DFT results

PrRh₃C in Pm3̄m, no. 221 | r²SCAN | Drude plasma energy ħΩ_p 2.71 eV | square root of the mean-square Fermi velocity 5.42 ×10⁵ m/s | ρ0λ product 42.1 ×10⁻¹⁶ Ω m²
Ru₂CuZn₉ in P4/mmm, no. 123 | r²SCAN | Drude plasma energy ħΩ_p 3.89 eV | square root of the mean-square Fermi velocity 4.49 ×10⁵ m/s | ρ0λ product 17.3 ×10⁻¹⁶ Ω m² | smallest intraband plasma frequency 2.52 eV | max. plasma freq. 4.42 eV | best-axis ρλ 14.1 ×10⁻¹⁶ Ω m²
CrCoIr₆ in P4/mmm, no. 123 | r²SCAN | Drude plasma energy ħΩ_p 6.38 eV | square root of the mean-square Fermi velocity 5.19 ×10⁵ m/s | ρ0λ product 6.87 ×10⁻¹⁶ Ω m² | smallest intraband plasma frequency 6.16 eV | max. plasma freq. 6.49 eV | best-axis ρλ 6.76 ×10⁻¹⁶ Ω m²
MgAg₁₄Ge in Amm2, no. 38 | r²SCAN | Drude plasma energy ħΩ_p 5.70 eV | square root of the mean-square Fermi velocity 8.59 ×10⁵ m/s | ρ0λ product 14.3 ×10⁻¹⁶ Ω m² | smallest intraband plasma frequency 5.50 eV | max. plasma freq. 5.85 eV | best-axis ρλ 13.6 ×10⁻¹⁶ Ω m²
MgHf₅Rh₆ in Immm, no. 71 | r²SCAN | Drude plasma energy ħΩ_p 3.94 eV | square root of the mean-square Fermi velocity 4.10 ×10⁵ m/s | ρ0λ product 14.0 ×10⁻¹⁶ Ω m² | smallest intraband plasma frequency 2.83 eV | max. plasma freq. 4.66 eV | best-axis ρλ 10.5 ×10⁻¹⁶ Ω m²
Y₄AgS₂ in Cmcm, no. 63 | r²SCAN | Drude plasma energy ħΩ_p 2.15 eV | square root of the mean-square Fermi velocity 3.02 ×10⁵ m/s | ρ0λ product 35.3 ×10⁻¹⁶ Ω m² | smallest intraband plasma frequency 1.61 eV | max. plasma freq. 2.92 eV | best-axis ρλ 22.2 ×10⁻¹⁶ Ω m²
Ba2Mg3Zn in R-3m | r²SCAN | Drude plasma energy ħΩ_p 3.42 eV | square root of the mean-square Fermi velocity 3.57 ×10⁵ m/s | ρ0λ product 17.0 ×10⁻¹⁶ Ω m² | smallest intraband plasma frequency 3.33 eV | max. plasma freq. 3.58 eV | best-axis ρλ 15.0 ×10⁻¹⁶ Ω m²
Co₅Cu in Amm2, no. 38 | r²SCAN | Drude plasma energy ħΩ_p 6.52 eV | square root of the mean-square Fermi velocity 5.20 ×10⁵ m/s | ρ0λ product 8.54 ×10⁻¹⁶ Ω m² | smallest intraband plasma frequency 6.22 eV | max. plasma freq. 7.00 eV | best-axis ρλ 6.95 ×10⁻¹⁶ Ω m²
Mg₇Ga in I4/mmm, no. 139 | r²SCAN | Drude plasma energy ħΩ_p 6.96 eV | square root of the mean-square Fermi velocity 10.7 ×10⁵ m/s | ρ0λ product 11.2 ×10⁻¹⁶ Ω m² | smallest intraband plasma frequency 6.27 eV | max. plasma freq. 7.29 eV | best-axis ρλ 10.2 ×10⁻¹⁶ Ω m²
Hf₆CuAl₂ in P6̄2m, no. 189 | r²SCAN | Drude plasma energy ħΩ_p 3.99 eV | square root of the mean-square Fermi velocity 4.11 ×10⁵ m/s | ρ0λ product 13.3 ×10⁻¹⁶ Ω m² | smallest intraband plasma frequency 2.00 eV | max. plasma freq. 6.30 eV | best-axis ρλ 5.54 ×10⁻¹⁶ Ω m²
Ti₄ON₃ in Pm3̄m, no. 221 | r²SCAN | Drude plasma energy ħΩ_p 7.50 eV | square root of the mean-square Fermi velocity 6.56 ×10⁵ m/s | ρ0λ product 5.83 ×10⁻¹⁶ Ω m²
Sc₂PtAl in P4/mmm, no. 123 | r²SCAN | Drude plasma energy ħΩ_p 4.30 eV | square root of the mean-square Fermi velocity 6.24 ×10⁵ m/s | ρ0λ product 17.1 ×10⁻¹⁶ Ω m² | smallest intraband plasma frequency 3.54 eV | max. plasma freq. 4.63 eV | best-axis ρλ 14.8 ×10⁻¹⁶ Ω m²
SrPd2Zn3 in Cmcm | r²SCAN | Drude plasma energy ħΩ_p 3.79 eV | square root of the mean-square Fermi velocity 5.15 ×10⁵ m/s | ρ0λ product 19.7 ×10⁻¹⁶ Ω m² | smallest intraband plasma frequency 2.50 eV | max. plasma freq. 4.77 eV | best-axis ρλ 13.0 ×10⁻¹⁶ Ω m²
ScTiFe4 in F-43m | r²SCAN | Drude plasma energy ħΩ_p 3.58 eV | square root of the mean-square Fermi velocity 4.05 ×10⁵ m/s | ρ0λ product 17.6 ×10⁻¹⁶ Ω m² | charge-current spin polarization Pj 37 %
TbZn in Pm3̄m, no. 221 | r²SCAN | Drude plasma energy ħΩ_p 4.20 eV | square root of the mean-square Fermi velocity 4.04 ×10⁵ m/s | ρ0λ product 12.4 ×10⁻¹⁶ Ω m² | charge-current spin polarization Pj -7 %
HfRhIn in Cmcm, no. 63 | r²SCAN | Drude plasma energy ħΩ_p 3.06 eV | square root of the mean-square Fermi velocity 4.82 ×10⁵ m/s | ρ0λ product 27.3 ×10⁻¹⁶ Ω m² | smallest intraband plasma frequency 2.80 eV | max. plasma freq. 3.26 eV | best-axis ρλ 23.4 ×10⁻¹⁶ Ω m²